Calculated properties

Crystal	Symmetry	Functional	E_form [eV per atom]
YAu₈Zn₄	I4/mmm, No. 139	r²SCAN	-0.38
La₂NiAu	Pmn2₁, No. 31	r²SCAN	-0.55
Th₃AgC	Cmcm, No. 63	r²SCAN	-0.24
K₂SrF₆	P1̄, No. 2	r²SCAN	-2.70
KMn(HSO₄)(SO₄)·2H₂O	P1, No. 1	r²SCAN+U	-1.58
Ag₂PdBr₂Cl₂	Cmce, No. 64	r²SCAN+rVV10	-0.54
Hf₅MoIn₂	I4/mmm, No. 139	r²SCAN	-0.14
Sc5Mn	C2/m	r²SCAN	0.02
Tl3VCl7	Cm	r²SCAN+U+rVV10	-1.18
Pd₂GaTe₃	P3̄m1, No. 164	r²SCAN+rVV10	-0.34
Mg₄CrPd₁₅	P4/mmm, No. 123	r²SCAN	-0.40
C₁₈H₁₆S₂	P1̄, No. 2	r²SCAN+rVV10	-0.02